crystal	space group	system	theory	kinetic energy distribution (KED) fraction for the B atom in the defect	normalised kinetic energy distribution (KED) weight of the Si atom contributing more to the mode out of 2 nearby	mode kinetic energy fraction on the smaller contributor of 2 nearby Si atoms	fractional contribution to the mode's kinetic energy from the larger contributor of 2 oxygen atoms 1.44 Å from the defect's boron	fraction of the mode's kinetic energy on an O atom 1.44 Å from the defect's B (smaller fraction of 2 such atoms)	angle between the c axis and the displacement of the defect B atom [°]
α-quartz SiO₂	#154	Liᵢ–B_Si pair, charge 0, C1 but nearly C2 symmetry, local vibrational mode: the 3rd highest of 4, in a phonon gap	DFT (r2SCAN)	0.51	0.13	0.12	0.05	0.05	26